Simulation summary

CdCl2 (cadmium chloride), 2D form by r2SCAN meta-GGA → electron affinity χ 3.58 eV